vdW-DF predicts that Mo2 Nb3 Si4 V1 in Amm2 (remark: doubtful: it includes the strain energy of another functional's geometry) has a mixing energy relative to Nb₂MoSi₂ and V₂MoSi₂ in the P4/mbm structure of 9.509 meV atom⁻¹.